* hexagonal Ba3N3Ru (0001) surface (space group P6_3/m, #176), 10.9 Å film: HSE06 ionisation energy 2.27 eV
* monoclinic F8MgY2 (001) surface (space group C2/m, #12), 8.6 Å film: HISS ionisation energy 10.42 eV
* tetragonal AgCuIn2Te4 (100) surface (space group I-42m, #121), 9.5 Å film: PBEsol ionisation energy 5.05 eV
* tetragonal aluminum monoxycarbide (Al2CO) (space group I-42d, #122), (110) surface plane, 9.4 Å film: HSE06 ionisation energy 5.53 eV
* alpha-cristobalite germanium dioxide (101) surface (space group P4_12_12, #92), 12.3 Å film: LDA ionisation energy 8.65 eV
* monoclinic BrCaI2K (100) surface (space group P2_1/m, #11), 17.5 Å film: PBEsol ionisation energy 6.44 eV
* RaCd2Sb2 (space group P-3m1), (11-20) surface, 12.0 Å film: PBEsol ionisation energy 3.68 eV
* orthorhombic Br3InMg (010) surface (space group Pnma, #62), 5.9 Å film: HSE06 ionisation energy 6.77 eV
* tetragonal titanium orthosilicate (TiSiO4) (space group P-42_1m, #113), (001) surface plane, 11.4 Å film: PBEsol ionisation energy 5.07 eV
* orthorhombic CsHO (100) surface (space group Pnma, #62), 4.4 Å film: HISS+SOC ionisation energy 5.13 eV
* LaBiO2Te (space group I4mm), (100) surface, 8.1 Å film: BEEF-vdW ionisation energy 4.13 eV
* I5InTl4, slab model of the (010) surface, about 10 Å thick, with Na for the outermost In: r2SCAN ionisation energy 5.10 eV
* trigonal CdPb2SeTe2 (11-20) surface (space group P3m1, #156), 8.7 Å film: MS1 ionisation energy 4.90 eV
* Sb2SSeI2 (space group Pm), sheet, 3 layers: PBEsol+D3(BJ) (remark: doubtful) ionisation energy 5.43 eV
* In3AsSSe2 (space group Pmn21), (100) surface, 4.1 Å film: r2SCAN ionisation energy 5.92 eV
* rhombohedral tin diselenide (SnSe2) (space group R-3m, #166), two-dimensional crystal, 1 layer: LDA ionisation energy 6.24 eV
* Ca2BeN2 (space group I4/mmm), (100) surface, 3.5 Å film: HSE06 ionisation energy 2.08 eV
* monoclinic ordered Mg0.25Cd0.75Te (010) surface (space group Cm, #8), 11.5 Å film: HSE06 ionisation energy 5.98 eV
* trigonal Fr2I6Th (10-10) surface (space group P-3m1, #164), 14.5 Å film: r2SCAN+D3(BJ)-ATM ionisation energy 5.78 eV
* tetragonal F3InTl (100) surface (space group I4/mmm, #139), 8.6 Å film: HISS ionisation energy 6.45 eV
* InAl3Sb4 (space group R3m), (11-20) surface, 8.8 Å film: HSE06 ionisation energy 5.19 eV
* trigonal F6GaInMn (11-20) surface (space group P312, #149), 5.4 Å film: HISS ionisation energy 7.05 eV
* Br6Tl2Zr, slab model of the (001) surface, about 12 Å thick (on the ordered crystal's own axes), with I for the outermost Br: N12-SX ionisation energy 6.77 eV
* Cd2H2O3, neutral oxygen vacancy (6-fold site) in a sheet, 28-atom cell: HISS ionisation energy 2.27 eV
* monoclinic ordered Sn0.4Ge0.6S0.4Se0.6 (010) surface (space group Cm, #8), 7.9 Å film: WC ionisation energy 4.62 eV
* trigonal Al2Ge2O8Sr (10-11) surface (space group P-3, #147), 11.9 Å film: LDA ionisation energy 6.24 eV
* CsMo3S3 (space group P63/m), (0001) surface, 8.8 Å film: LDA ionisation energy 4.15 eV
* ordered GaSe0.5S0.5, two-dimensional crystal: r2SCAN+D4 ionisation energy 6.21 eV
* Zr2TiS3Se3 (space group Cm), sheet, 2 layers: LDA ionisation energy 5.81 eV
* trigonal F6Na2Th (11-20) surface (space group P-31m, #162), 5.6 Å film: HSE06 ionisation energy 9.38 eV
* tetragonal HfN2OZr (100) surface (space group I4mm, #107), 4.0 Å film: HSE06 ionisation energy 5.60 eV
* monoclinic ordered In2S1.5Se1.5 (space group Pm, #6), two-dimensional crystal, 2 layers: r2SCAN+D3(BJ) (remark: doubtful) ionisation energy 4.45 eV